With r2SCAN molecular dynamics, we obtain for one impact of a neutral 14.3 eV Xe atom on Pt(111) without adsorbates (θ_i = 45° from the normal, impact parameters b_1 = 1.59 Å and b_2 = 1.69 Å (both top-layer Pt), T_s = 0 K, depth = 0 at the topmost host atom, negative above) (remark: one trajectory, not a mean) a projectile nearest-neighbour distance after 83.9 fs of 2.09 Å, a projectile nearest-neighbour distance after 91.2 fs of 2.15 Å, a projectile nearest-neighbour distance after 130.7 fs of 2.39 Å, a projectile nearest-neighbour distance after 168.8 fs of 2.99 Å, a projectile nearest-neighbour distance after 224.5 fs of 4.02 Å and a projectile nearest-neighbour distance after 261.6 fs of 4.61 Å.